Q: What does HSE give for KTiCl3 in P6_3/mmc, no. 194?
A: The computed Eg is 2.45 eV.

Q: What does HSE give for TaNbS2Cl6 in P-1?
A: The computed Eg is 2.52 eV.

Task: estimate the HSE result for KCrSe in P4/nmm, no. 129.
Answer: computed Eg 0.42 eV

Q: What does DD-r²SCANH with spin-orbit coupling give for Sn2SF2 in Imm2?
A: The computed Eg is 1.84 eV.

Q: What does r²SCAN+U give for Rb2MoF6 in P-3m1, no. 164?
A: The computed Eg is 1.85 eV.

Q: What does r²SCAN+U give for Pb2MnSiO6 in P21/m?
A: The computed Eg is 1.72 eV.

Q: What does r²SCAN give for Li6O(O2)2 in P31m, no. 157?
A: The computed Eg is 2.91 eV.

Q: What does r²SCAN give for RbCuF4 in P4/nmm, no. 129?
A: The computed Eg is 1.16 eV.